Calculated properties

w-Ga0.75Sc0.25N:La with La at 2.08% of cation sites (fully relaxed Ga35Sc12LaN48 supercell, one special quasi-random structure) was studied in LDA (remark: the same calculation in r2SCAN+rVV10 missed its lab check), where its ion-clamped dielectric constant perpendicular to c equals 6.19 and its ε_∞,∥ equals 6.33.
the aqueous reaction with reactants H2O and SiF(OH)2(OSiH3) and products SiH3(OH) and SiF(OH)3 (1 M undissociated species in pure water, implicit solvent only) was studied in ωB97M-V/SMD//B3LYP-D4 (remark: checked against only a few measurements), where its Gibbs free energy of reaction at 25 °C equals 3.5 kJ mol⁻¹ and its electronic reaction energy ΔE equals 18.3 kJ mol⁻¹.
The reaction Ru(EtCp)2 → C14H17Ru* + H* (by C-H scission; Ru(EtCp)2 = bis(ethylcyclopentadienyl)ruthenium) at a full inhibitor layer of benzenethiol (bound by PhSH → C6H5* + S* + ½ H2; 1.9 per nm²) on clean Ru(0001) (surface cell area 1.57 nm²) was studied in rev-vdW-DF2//r2SCAN+rVV10 (remark: not checked against measurements; an unconfirmed saddle; the inhibitors move aside, over an unknown barrier), where its E_TS − E(separated reactants) equals 2.69 eV, its E_a from the adsorbed state equals 3.46 eV and its change in transition-state energy on inhibition, inhibited minus uninhibited, most favourable site on each surface equals 4.52 eV.
N incorporated on the O sublattice in InGaZnO4 [No. 10] (no cation disorder, O site with first shell of 2 Ga + 2 Zn at mean distance 1.99 Å, net spin moment 2 μB in charge state +3 and 1 μB in charge state +2) was studied in r²SCAN (remark: one charge is never the lowest (negative U); the spin is unsure; such values missed their lab check), where its energy of the effective phonon mode at charge +3, 1D configuration coordinate for the +3/+2 transition equals 20 meV, its Franck–Condon shift d_FC in charge state +2, from the geometry of charge state +3 equals 1.39 eV, its Huang–Rhys factor on the q = +2 potential energy surface, starting from the q = +3 structure equals 54 and its energy of the effective phonon mode at charge +2, 1D configuration coordinate for the +3/+2 transition equals 22 meV.
Tricarbonyl(2,3-dimethylbutadiene)ruthenium adsorbed on a full inhibitor layer of acetylacetone (enol) (bound by Hacac → C5H7O2* + ½ H2; 2.7 per nm²), less one molecule per cell, on clean Cu(111) (surface cell area 1.48 nm²) was studied in transition-state theory on r2SCAN+rVV10 (remark: not checked against measurements; the inhibitors move aside, over an unknown barrier; with estimated vibrations), where its Arrhenius activation energy of molecular desorption at 250 °C equals 0.92 eV, its lg(A/s⁻¹) for desorption of the undissociated molecule, T = 250 °C equals 18.4, its log10 of the rate coefficient for molecular desorption in s⁻¹ at 150 °C equals 7.4, its log10 of the rate coefficient for molecular desorption in s⁻¹ at 250 °C equals 9.6 and its log10 of the rate coefficient for molecular desorption in s⁻¹ at 350 °C equals 11.0.
CaTiO3 in the perovskite structure with 1 H_i and 1 Ti-site Y per 8 f.u. (zero-stress geometry in P1, lowest-energy atomic arrangement found, axes chosen so that a_pc ≤ b_pc ≤ c_pc) was studied in r2SCAN+rVV10 (remark: not checked against measurements), where its lattice constant a equals 3.843 Å, its unit cell parameter b equals 3.877 Å, its c-axis lattice constant equals 3.895 Å, its cell volume divided by the number of formula units equals 57.99 Å^3, its average inter-octahedral bond angle at the shared anions equals 150.3 deg and its maximum deviation of the cell angles from 90° equals 1.7 deg.
Within rev-vdW-DF2, Rh on Pd's site in free-standing monolayer PdS2 (pentagonal) (remark: a lower bound, as the guest's own compounds aren't counted; not checked against measurements) is found to have an energy of formation when neutral, sulfur-rich, taking rhodium from its fcc crystal of 0.02 eV and an energy of formation when neutral, palladium-rich, taking rhodium from its fcc crystal of 0.61 eV.
Within B2GP-PLYP-D3(BJ)//ωB97X-D3(BJ), the gas-phase dissociative ionization e⁻ + RhOBr2 → RhOBr + Br⁺ + 2 e⁻ (remark: not checked against measurements) is found to have a thermochemical threshold at 0 K of 14.26 eV.
the gas-phase dissociative ionization e⁻ + GeH2Ph → GeH2 + Ph⁺ + 2 e⁻ was studied in r2SCAN-D4//ωB97X-D3(BJ) (remark: not checked against measurements), where its thermochemical threshold at 0 K equals 10.91 eV.
gaseous IrF3Cl⁻ (triplet, anion of: chlorotrifluoroiridium) was studied in ωB97X-D3(BJ), where its net Hirshfeld charge on the Ir atom equals 0.26 e, its minimum Hirshfeld charge on a single F atom equals -0.36 e, its maximum Hirshfeld partial charge among the F atoms equals -0.27 e, its net Hirshfeld charge on the Cl atom equals -0.36 e, its unpaired spin population on iridium from Hirshfeld analysis equals 1.57 and its lowest integrated spin density on a single F atom (Hirshfeld partitioning) equals 0.05.
rocksalt-structured GaN with 4.17% of its cation sites taken by Zn and 4.17% by Zr (fully relaxed Ga44Zn2Zr2N48 supercell, one special quasi-random structure) was studied in r²SCAN (remark: the same calculation in r2SCAN+rVV10 missed its lab check), where its energy relative to the wurtzite-type (B4) structure equals 851.4 meV per formula unit.
W at an interstitial site in GaN (M_tot = 2 μ_B at q = +2, M_tot = 1 μ_B at q = +1, metastable state at q = +2) was studied in HSE06, where its ε(2+/1+) − E_v equals 2.23 eV and its E_c − ε(2+/1+) equals 0.99 eV.
Within r2SCAN + Boltzmann transport, D022 Al3Ti (D0₂₂ phase) (remark: this method missed its lab check) is found to have an a-axis phonon-limited resistivity at 373 K of 12.3 μΩ cm, a phonon-limited electrical resistivity along c at 373 K of 13.4 μΩ cm and a phonon-limited electrical resistivity at 373 K, averaged over directions of 12.6 μΩ cm.
Within r²SCAN, the bcc Mo(001) / fcc Ir(001) junction (stacking from bottom to top, 10:13 coincidence cell, strain ≤ 0.8%, close-packed rows rotated by 15° from one crystal to the next) (remark: an idealized interface) is found to have a σ_Bader(Mo, bottom) of 7.1 e/nm² and a net Bader charge of the upper Ir normalised to interface area of -7.1 e/nm².
gaseous PHBr⁺ (cation of: bromohydridophosphorus) was studied in ωB97M-V//ωB97X-D3(BJ), where its multiplicity of the electronic ground state equals 1.
A Ga atom (bonded to 4 O; 3.43 Å from the defect) at an O vacancy (charge +2; the missing O was bonded to 1 In and 2 Ga; nearest metals In at 2.2 Å, Ga at 3.0 Å, Ga at 3.0 Å, Zn at 3.1 Å and Ga at 3.4 Å) in amorphous In-Ga-Zn oxide (In:Ga:Zn = 1:1:2) was studied in HSE06 on r2SCAN geometries (remark: such values missed their lab check; a learned potential made the glass), where its ⁷¹Ga C_Q equals 22.2 MHz.
Within LDA, rutile TiO2 with 1 Ge for Ti in 8 formula units ((110) film at +2% biaxial strain, space group Cm, the ideal rutile cell's axes a ≤ b) (remark: the same calculation in r2SCAN+rVV10 missed its lab check; functionals disagree on whether it's polar; for one orientation of the dopants; the soft mode is very sensitive to the pseudopotentials; the cell is polar, so this may be a frozen ferroelectric's response; r2SCAN+rVV10 missed a lab check of how strain shifts anatase's soft mode; undoped rutile TiO2 comes out much too soft) is found to have a frequency of the soft mode polarized along a of 37 1/cm, a wavenumber of the soft transverse optical phonon polarised along b of 37 1/cm, a soft-mode frequency ω_s in the c direction of 37 1/cm, a soft-mode fraction of the ionic dielectric constant along a of 0.49, a b-axis soft-mode contribution normalized to the b-axis ionic dielectric constant of 0.49 and a c-axis soft-mode contribution normalized to the c-axis ionic dielectric constant of 0.31.
Within HISS, an O vacancy near the interface of amorphous HfO2 on amorphous In3GaZn2O8 (4.3 Å into the amorphous HfO2 from interface 2, at a site bonded to 3 Hf) (remark: one site in one model; one charge is only metastable; a lower structure may be missing; the same calculation in HSE06 missed its lab check) is found to have a +2/0 trap level above the valence band edge of amorphous In3GaZn2O8 of 5.00 eV.
Within rev-vdW-DF2//r2SCAN+rVV10, the ligand transfer F* + SiHCl(CH3)2 → Cl* + SiHF(CH3)2, which hands Cl to a top Al atom (originally bonded to 2 O and 2 F) on am-Al2O3 with 7.2 F per nm² of surface (1.11 nm² supercell) (remark: r2SCAN+rVV10 missed its lab check on barriers; one patch of a glass that a learned potential made; the barrier may be largely the molecule's release from another site; the surface is metastable, as it has a lower form) is found to have an intrinsic activation energy (relative to the adsorbed reactant) of 0.91 eV, a transition-state energy vs. reactants at infinite separation of 0.14 eV and a reverse barrier from the adsorbed products of 0.58 eV.
An In atom (neighbours O at 2.10, 2.10, 2.12, 2.17 and 2.21 Å; nearest metal In at 3.17 Å; 2.52 Å from the defect) at an O vacancy (charge +2; the missing O was bonded to 3 In and 1 Ga; nearest metals Ga at 1.9 Å, In at 2.3 Å, In at 2.5 Å, In at 2.5 Å and In at 3.4 Å) in a-InGaO (In:Ga = 3:1) was studied in LAK on r2SCAN geometries (remark: such values missed their lab check, which had only other elements; a learned potential made the glass; includes a lasting rearrangement of the glass), where its indium-115 quadrupolar coupling C_Q equals 299 MHz and its quadrupolar asymmetry parameter η_Q equals 0.47.
Within r2SCAN-D4//ωB97X-D3(BJ), the gas-phase DI channel e⁻ + GeH2I2 → 2e⁻ + GeH2I⁺ + I (remark: not checked against measurements) is found to have a thermochemical threshold at 0 K of 10.45 eV.
Zn-Si co-doped wurtzite Al0.67Sc0.33N with 8.33% Zn and 8.33% Si on the cation sites (fully relaxed Al24Sc16Si4Zn4N48 supercell, one special quasi-random structure) was studied in r²SCAN (remark: not checked against measurements), where its a equals 3.258 Å and its c-axis lattice parameter equals 5.037 Å.
SiCl4 on 1 ML Cl-capped Si(111) (one Cl atop each top Si) (non-dissociative adsorption, θ = 0.87 nm⁻²) was studied in HSE06-D3//r2SCAN+rVV10 (remark: not checked against measurements), where its electronic adsorption energy ΔE_ads, exothermic negative equals -0.37 eV.
Within transition-state theory on r2SCAN+rVV10, one Ne atom in AlN (amorphous) (bottleneck in one glass cell, ring composition 4 Al + 4 N, center-to-nearest-atom distance 1.68 Å in the unperturbed host, shortest contact r(Ne···Al) = 2.04 Å) (remark: not checked against measurements; a learned potential made the glass; bonds of the glass change; uncertain by an order of magnitude or more; a real film may be far more permeable) is found to have a base-10 logarithm of the gas permeability of that cell in mol/(m·s·Pa) at 25 °C in the dilute limit of -80.4, a base-10 logarithm of the gas permeability of that cell in mol/(m·s·Pa) at 200 °C in the dilute limit of -56.0 and a base-10 logarithm of the gas permeability of that cell in mol/(m·s·Pa) at 400 °C in the dilute limit of -43.6.
the gas-phase complex formed between MoO2Cl2 and H2O prior to the addition step that gives MoO(OH)2Cl2 (multiplicity: singlet) was studied in ωB97X-D3(BJ), where its S − S(separated reactants) at 298 K and 1 bar equals -133.5 J/(mol K) and its net charge of the first reactant fragment from Hirshfeld population analysis equals -0.14 e.
the reaction Mo(PhEt)2(g) + 2 chd(g) → Mo(s) + 2 cyclo[C(CHCH2)CHCHCHCHCH](g) + 2 cyclo[CH2CH2CH2CH2CHCH](g) (PhEt: ethylbenzene, chd: 1,3-cyclohexadiene) was studied in ωB97M(2) with measured sublimation enthalpies (remark: the same calculation in ωB97M-V missed its lab check), where its heat of reaction at 298 K (ΔH) equals -0.92 eV.
the surface dissociation step AlH(CH3)2* + * → Al(CH3)2* + H* on Al/Ir-terminated IrAl(110) was studied in harmonic transition-state theory on r2SCAN+rVV10//rev-vdW-DF2 (remark: the same calculation in rev-vdW-DF2 missed its lab check on barriers; a bond is so stretched that an adsorbate may be little more than its pieces; it probably has a faster way to split), where its log10 of the forward rate constant in s⁻¹ at 200 °C equals 10.2, its log10 of the forward rate constant in s⁻¹ at 300 °C equals 10.7 and its log10 of the forward rate constant in s⁻¹ at 400 °C equals 11.1.
gaseous SiCl3OH (10 Pa in a N2 background of 100 Pa) was studied in unimolecular rate theory on ωB97M-V//PBE0-D3(BJ) (remark: this method missed its lab check on main-group rates), where its log10 of the total first-order rate constant for one-step unimolecular decomposition, in s⁻¹, at 100 °C equals -23.0, its log10 of the total first-order rate constant for one-step unimolecular decomposition, in s⁻¹, at 200 °C equals -15.0, its log10 of the total first-order rate constant for one-step unimolecular decomposition, in s⁻¹, at 300 °C equals -10.1, its log10 of the total first-order rate constant for one-step unimolecular decomposition, in s⁻¹, at 400 °C equals -6.7 and its T(k_tot = 0.01 s⁻¹) for one-step unimolecular decomposition equals 615 °C.
Within ωB97M-V//ωB97X-D3(BJ), gaseous Se(OH) (name: hydroxoselenium) is found to have a Se 4p character of the orbital vacated on vertical ionization of 93 %, an O 2p character of the orbital vacated on vertical ionization of 5 % and a √⟨r²⟩ of the orbital emptied upon vertical ionization of 1.4 Å.
W self-diffusion along the Σ5 (310)[001] symmetric tilt grain boundary in bcc W was studied in GGA-PBEsol (remark: the same calculation in r2SCAN missed its lab check), where its E_vf of W equals 2.40 eV and its formation energy of the W self-interstitial atom (SIA) equals 2.99 eV.
The vacancy complexed with substitutional Ru in Ag (at the global minimum of its migration energy profile) was studied in r²SCAN (remark: a rival form or path lies close; the same calculation in PBEsol missed its lab check), where its Ω_rel equals -8.0 Å^3.
In on Ge's site at the extrinsic stacking fault on (111) in Ge [Fd-3m] (charge 0, with its carrier, as in a heavily doped crystal, relative to its site in the bulk) was studied in HSE06 on r2SCAN geometries (VASP) (remark: not checked against measurements; the cell has little or no gap), where its relative energy of the site with local cubic stacking at a distance of 1.2 Å from the middle of the fault equals -0.035 eV and its site energy ΔE in a hexagonal (ABA) stacking environment, 2.0 Å from the central plane of the planar defect equals -0.058 eV.